free sheet of graphene, etch step ClF3(g) → ClF2 (near the surface, with no covalent bond to it) + F (on 1 C), where the ClF2 is held as an anion (ClF3 breaking its Cl-F bond), in-plane supercell area: 1.30 nm2; r²SCAN+rVV10; r(F-Cl) at the TS, bond broken: 2.53 angstrom; lower bound on the magnitude of the transition-state imaginary frequency: 383 cm^-1